Within ωB97M-V//ωB97X-D3(BJ), the gas-phase dissociative ionization e⁻ + WHEt5 → WHEt4 + C2H5⁺ + 2 e⁻ (remark: not checked against measurements) is found to have a thermochemical threshold energy at 0 K of 9.49 eV.

Within rev-vdW-DF2, an ordered monolayer of the carboxylic acid C12H22O2 (R-COOH → RCOO* + H*, R = undec-10-enyl, H* on a surface anion) on pristine GaN(10-10) (3.04 molecules per nm², 1 per cell) (remark: this kind of calculation missed its lab check; such changes were mostly too negative) is found to have a change in work function on coating (the step in the vacuum level, with no band bending) of -1.12 eV.